When an ordered alloy with tin at a site fraction x = 1/8 on the silicon sublattice of Si [Fd-3m, cubic] (charge-neutral Si7Sn cell with P-43m symmetry, sheared on the (111) plane in the [11-2] direction, remaining stresses relaxed to zero) is calculated with r2SCAN, the strain energy at 1.4% shear strain is 0.7 meV per atom, the strain energy at 3.5% shear strain is 4.2 meV per atom, the strain energy at 7% shear strain is 16.3 meV per atom, the strain energy at 10.5% shear strain is 35.3 meV per atom, the strain energy at 14% shear strain is 59.8 meV per atom and the strain energy at 17.5% shear strain is 88.7 meV per atom.

We ran r2SCAN on an ordered alloy with scandium at a site fraction x = 1/2 on the aluminum sublattice of AlN [P63mc, hexagonal] (wurtzite-type, uncharged AlScN2 cell with P3m1 symmetry, Sc ordered into full (0001) monolayers, shear plane (10-10), shear direction [-12-10], stress-free in all other components) and found that its strain energy at 1.4% shear strain is 0.6 meV per atom, its strain energy at 3.5% shear strain is 3.7 meV per atom, its strain energy at 7% shear strain is 14.4 meV per atom, its strain energy at 10.5% shear strain is 30.8 meV per atom, its strain energy at 14% shear strain is 51.3 meV per atom and its strain energy at 16.5% shear strain is 66.8 meV per atom.